Crystal, Functional, Remark, Result
gas-phase reaction Al(CH3O)2Cl + CH3OH → Al(CH3O)3 + HCl, ωB97M-V//ωB97X-D3(BJ), -, reaction enthalpy at 298 K 25.1 kJ/mol; Gibbs energy of reaction at 100 °C and 1 bar 32.4 kJ/mol; Gibbs energy of reaction at 200 °C and 1 bar 35.0 kJ/mol; Gibbs energy of reaction at 300 °C and 1 bar 37.6 kJ/mol; Gibbs energy of reaction at 400 °C and 1 bar 40.1 kJ/mol
insertion reaction RhH(CO)4 + SiCl2 → Rh(SiHCl2)(CO)4 in the gas phase, PW6B95-D3(BJ)//ωB97X-D3(BJ), the same calculation in ωB97M-V missed its lab check on transition metals' reaction enthalpies, reaction enthalpy at 298 K -189.7 kJ/mol
"gas-phase abstraction by CH3 from V(N(CH3)2)4, giving V(CH3NCH2)(N(CH3)2)3 + CH4", PBE0-D3(BJ)//ωB97X-D3(BJ), the same calculation in ωB97M-V missed its lab check on transition metals' reaction enthalpies; a ground state's spin is unsure, reaction enthalpy at 298 K -87.7 kJ/mol
gas-phase reaction PtF6 + N2H4 → Pt(NH2NH)F5 + HF, r2SCAN-D4//ωB97X-D3(BJ), "the same calculation in ωB97M-V missed its lab check on transition metals' reaction enthalpies; a species has a lower, rearranged form; strong spin-orbit coupling is left out", reaction enthalpy at 298 K -275.1 kJ/mol
gas-phase oxidative addition NbCp(CO)3 + CH3OH → NbH(CH3O)Cp(CO)3, ωB97M-V//ωB97X-D3(BJ), this method missed its lab check on transition metals' reaction enthalpies, reaction enthalpy at 298 K -96.3 kJ/mol; Gibbs energy of reaction at 100 °C and 1 bar -35.4 kJ/mol; Gibbs energy of reaction at 200 °C and 1 bar -18.6 kJ/mol; Gibbs energy of reaction at 300 °C and 1 bar -1.9 kJ/mol; Gibbs energy of reaction at 400 °C and 1 bar 14.6 kJ/mol
the gas-phase insertion TiCl4 + SiHCl → Ti(SiHCl2)Cl3, PBE0-D3(BJ)//ωB97X-D3(BJ), the same calculation in ωB97M-V missed its lab check on transition metals' reaction enthalpies, reaction enthalpy at 298 K -138.1 kJ/mol
metathesis reaction SnCl2 + BBr3 → SnBrCl + BBr2Cl in the gas phase, PW6B95-D3(BJ)//ωB97X-D3(BJ), not checked against measurements, reaction enthalpy at 298 K -23.6 kJ/mol
gas-phase reaction Si(OCH3)4 + HBr → SiBr(OCH3)3 + CH3OH, r2SCAN-D4//ωB97X-D3(BJ), -, reaction enthalpy at 298 K 16.5 kJ/mol